Computed values

Compound & Case & Theory & Remark & Log10 of the rate constant of molecular desorption in s⁻¹ (150 °C) & Log10 of the rate constant of molecular desorption in s⁻¹ (250 °C) & Log10 of the rate constant of molecular desorption in s⁻¹ (350 °C) & Log10 of the rate constant of molecular desorption in s⁻¹ (450 °C) \\
\hline
amorphous SiO2 with 4.1 OH/nm² & H2 adsorbed on a full inhibitor layer of (dimethylamino)trimethylsilane (bound by SiMe3(NMe2) + H* → SiC3H9* + C2H7N; 2.8 per nm²), 1.45 nm² surface unit cell & transition-state theory on ωB97M-V//r2SCAN+rVV10 & r2SCAN+rVV10 missed its lab check on layers' densities and losses; one patch of a glass that a learned potential made; the slab has a lower form & 11.7 & 11.7 & 11.6 & 11.5 \\